First-principles data

## (0001) face of alpha-quartz SiO₂ bearing 9.7 geminal silanols per square nanometer, etch step (*O)SiF3 + F2(g) → *OF + SiF4(g) (F2 breaking the last Si-O back bond; once the site has reacted with 1 HF), 1.44 nm² surface cell
r2SCAN+rVV10 results
vacuum-aligned HOMO level of the starting slab: -8.18 eV
lowest unoccupied orbital energy of the initial slab on the absolute vacuum scale: -1.93 eV
top of the slab's occupied states relative to vacuum at the end of the step, with any evolved gas removed: -8.12 eV
E_LUMO of the reacted slab (E_vac = 0, any gas product removed): -4.07 eV